Computed values

[HSE06@PBE] Bi1 Hf2 K1 O6 (#25): computed bandgap = 4.91 eV
[HSE03] Ca1 Hf2 O6 Sr1 (#25): computed bandgap = 5.06 eV
[DFT (PBE)] Pd1 Si1 W1 (#62), ε_biax = +2% in the (001) plane, all other strains zero: mean NN distance = 2.452 angstrom, minimum distance from W to its nearest neighbors = 2.618 angstrom, distance from W to its farthest first-shell neighbor = 3.353 angstrom
[DFT (PBE)] In1 N5 Sc2 Y2 (#139), (001) plane strained biaxially by +0.5%: strain along the (001) plane normal = -0.306 %
[r²SCAN+D3(BJ)-ATM] ordered ZnSe0.5S0.5 (#156), +2% uniaxial deformation along [11-20], cell otherwise fixed: lowest zone-center optical phonon frequency (negative if imaginary) = 46.92 1/cm, orientationally averaged electronic relative permittivity εr,∞ = 5.843, n∞ (orientational average) = 2.417
[r2SCAN meta-GGA] ordered Sb2Te1.5Se1.5 (#8), (001) plane strained biaxially by -2.25%: computed bandgap = 0.00 eV; vs observed: unstrained Sb2Te1.5Se1.5 (alloy): optical gap 0.09 eV (optical properties)
[DFT-LDA] mohite (dicopper tin trisulfide), uniaxial [010] strain of -0.8%: distance from Sn to its farthest first-shell neighbor = 2.496 angstrom, strain averaged over the two transverse directions = 0.266 %
[optB88-vdW] tantalum nitride (#194) (remark: doubtful): ⟨vF⟩ = 4.723 10⁵ m/s
[DFT (PBE)] tetragonal CaTiO3 (I4/mcm), -1% biaxial strain in the (001) plane: strain along the (001) plane normal = 0.649 %
[DFT (PBE)] Co1 Ir2 (#164): DOS near EF (about ±0.2 eV) = 1.127 states/eV per atom, ⟨vF⟩ = 4.408 10⁵ m/s, spin polarization around the Fermi energy = -17.58 %, largest local spin magnetic moment μ_spin = 1.511 μB
[SCAN] Nb2 Se5 (#55): computed bandgap = 0.27 eV
[SevenNet-0 (machine-learned potential)] L12 MnPt3 (Pm-3m): VRH shear modulus G = 42.59 GPa, modulus of elasticity (Hill average) = 120.1 GPa, second-order elastic constant C11 = 265.2 GPa, second-order elastic constant C12 = 200.9 GPa, second-order elastic constant C44 = 51.44 GPa